Computed values

r2SCAN gives Hf10Ti20N39F (Amm2) (no spin) a calculated band gap of 0.00 eV.

GW (G0W0@r2SCAN) gives Ba3AlSb3 (#64) (start: r²SCAN) a calculated band gap of 1.22 eV.

HSE06 predicts that β-thallium(I) orthovanadate has a calculated band gap of 3.57 eV.

HSE06 with spin-orbit coupling gives BiZrO4 (P-1) a calculated band gap of 2.26 eV.

HSE06 gives Cs3Sr2F7 (#139) a calculated band gap of 7.88 eV.

r2SCAN predicts that monazite terbium(III) phosphate (remark: 4f levels left out) has a calculated band gap of 6.59 eV.

HSE06 predicts that Cu2BeGeSe4 (#121) has a calculated band gap of 0.71 eV.

DD-RSH-CAM predicts that Sc3Al5O12 (#230) has a calculated band gap of 7.70 eV.